At the r2SCAN on r2SCAN+rVV10 geometries level, a free-standing (101) film of 6 cation layers cut from tetragonal (P42/nmc) Hf0.5Zr0.5O2 (indexed on a 3.6 × 3.6 × 5.2 Å cell, Hf and Zr in alternate planes, bare, doped with 1 Mg for Hf and 1 O vacancy per 45 Å² cell, dopants in the outermost cation layer) (remark: not checked against measurements; the doped film is only metastable) shows a solution energy (taking up rock-salt MgO and giving off monoclinic HfO2) of 0.019 eV per Mg and a change on doping in the vacuum-level step (face near the dopants minus far face) of -0.19 eV.
At the r2SCAN on r2SCAN+rVV10 geometries level, C2/m β-Ga2O3 as a free-standing (100) film of 6 cation layers (indexed on a 12.2 × 3.0 × 5.8 Å cell, 2×1 cell, bare, doped with 1 Mg for Ga and 1 interstitial H per 35 Å² cell, dopants in the outermost cation layer) (remark: not checked against measurements) shows a solution energy (taking up rock-salt MgO and H2O and giving off β-Ga2O3) of -0.499 eV per Mg and a change on doping in the vacuum-level step (face near the dopants minus far face) of -1.10 eV.